Computed values

| compound | space group | system | theory | remark | result |
|---|---|---|---|---|---|
| RhZnLa2O6 | #14 | point defect V_Rh^0, Rh-rich growth conditions | r²SCAN | ends as Zn on Rh's site beside a vacancy of Zn | change of net moment 3 μB |
| Co2Ni3Pt2 | C2/m | - | r²SCAN | - | field gradient Vzz (Pt) -3.88 ×10²¹ V/m²; field gradient's asymmetry (Pt) 0.47 |
| LaSb5O12 | R-3m | holes | HSE06 with spin–orbit coupling | - | Seebeck coefficient at 300 K (doping 1e+18 per cm³) 697 μV/K; Seebeck coefficient at 300 K (doping 1e+19 per cm³) 499 μV/K; Seebeck coefficient at 300 K (doping 1e+20 per cm³) 303 μV/K; Seebeck coefficient at 300 K (doping 1e+21 per cm³) 122 μV/K |
| CrWY2C3 | #8 | - | r²SCAN | - | spin wave stiffness 440 meV Å²; exchange stiffness 1.6 pJ/m |
| Ir2MgB2 | #139 | - | r²SCAN | - | field gradient Vzz (Ir) 34.8 ×10²¹ V/m²; field gradient's asymmetry (Ir) 0.00 |
| CuNi12Co3 | #123 | - | r2SCAN with spin–orbit coupling | - | magnetic anisotropy constant 0.56 MJ/m³; magnetic anisotropy energy 0.040 meV per magnetic atom; magnetic anisotropy field 1.5 T; magnetic hardness parameter 0.86; bound on the energy product 189 kJ/m³ |
| PuLiKS3 | #63 | - | r²SCAN | - | quadrupole coupling size (Li) 0.047 MHz |
| VNiRbS3 | #11 | - | r²SCAN | - | mean spins by Hirshfeld partitioning (V) 1.50 μB |
| IrNi4La | #65 | - | r²SCAN | - | field gradient Vzz (Ir) -24.7 ×10²¹ V/m²; field gradient's asymmetry (Ir) 0.78 |
| monolayer ZrSe2 on a NiSi2(111) electrode | - | - | r2SCAN+rVV10 | - | change of vacuum level on adding the sheet 0.478 eV |
| Bi2CaF12 | #2 | hole transport | HSE06 with spin–orbit coupling | The holes are so heavy that they may hop rather than move in bands, which the calculation assumes | Seebeck coefficient at 300 K (doping 1e+18 per cm³) 834 μV/K; Seebeck coefficient at 300 K (doping 1e+19 per cm³) 636 μV/K; Seebeck coefficient at 300 K (doping 1e+20 per cm³) 438 μV/K; Seebeck coefficient at 300 K (doping 1e+21 per cm³) 244 μV/K |
| TlAlSiO4 | Pnma | Ti on Al's site | DD-RSH-CAM | further charges may be stable | transition level below conduction band (+1/0) 1.45 eV |
| glassy hafnium-oxygen (33.3 at.% Hf and 66.7 at.% O) | - | point defect Rh_Hf, site-averaged, EF at VBM, μ from fcc Rh and hcp Hf | r²SCAN | the same calculation in HSE06 failed its lab check; a learned potential made the glass | formation energy (charge 0) 9.53 eV; formation energy (charge -1) 10.87 eV; formation energy (charge -2) 13.40 eV; formation energy (charge -3) 16.55 eV |
| Ac2ErTbO6 | #14 | - | r²SCAN | 4f levels left out | formation energy with spin-orbit coupling -3.769 eV/atom |
| rhombohedral perovskite AlLaO3 | - | (Ca_La + V_O) complex | PBE0 | a level of Ca_La–v_O may be missing | binding energy (positive if they attract) (Ca_La(0) + v_O(+2) → Ca_La–v_O(+2)) 0.20 eV; binding energy (positive if they attract) (Ca_La(-1) + v_O(+2) → Ca_La–v_O(+1)) 0.43 eV; binding energy (positive if they attract) (Ca_La(-1) + v_O(+1) → Ca_La–v_O(0)) 0.15 eV; binding energy (positive if they attract) (Ca_La(-1) + v_O(0) → Ca_La–v_O(-1)) -0.08 eV |
| Co6Y2La | #191 | - | r2SCAN with spin–orbit coupling | - | orbital moments (spins along c, Co) 0.057 μB |
| matlockite-type BaHBr(001) on cubic Cu3NbS4(110) | - | - | r2SCAN+rVV10 | - | work of separation 0.31 J/m²; interface dipole -2.27 eV |
| normal spinel MgIn2S4(100) on tetragonal NiSi3P4(100) | - | - | r2SCAN+rVV10 | - | shortest distance across 2.60 Å |
| IrV2N | #166 | Ir-193 Moessbauer spectrometry | r²SCAN | - | quadrupole splitting (Ir) -2.12 mm/s; field gradient Vzz (Ir) -13.8 ×10²¹ V/m²; field gradient's asymmetry (Ir) 0.00 |
| Ni3Mn2La | #191 | - | r2SCAN with spin–orbit coupling | - | magnetic anisotropy energy -0.097 meV per magnetic atom |
| trigonal BaMg2Bi2(0001)/orthorhombic RuP2(101) junction | - | - | r2SCAN+rVV10 with HSE06 band edges | this method missed its lab check | valence offset (film less substrate) 0.53 eV |
| ReBa2LiN4 | #11 | point defect V_Re | r2SCAN with HSE06 band edges | - | transition level above valence band (+3/+2) 1.39 eV; transition level below conduction band (+3/+2) 1.44 eV; transition level above valence band (+1/0) 2.77 eV |
| Cs2UO2Br4 | P21/c | holes | r2SCAN with spin–orbit coupling | The holes are so heavy that they may hop rather than move in bands, which the calculation assumes | highest power factor over relaxation time (600 K) 2.9 ×10¹⁰ W/(m K² s) |
| Zn5TeSe4 | R3m | - | r²SCAN | - | hole polaron mass 0.83 m_e |